With HSE12s, we obtain for ScGa3Se4Te2 (C2) (remark: doubtful: it includes the strain energy of another functional's geometry) an enthalpy of mixing ΔH_mix from the Immm end members Sc2Se2Te and Ga2Se2Te of 56.00 meV/atom.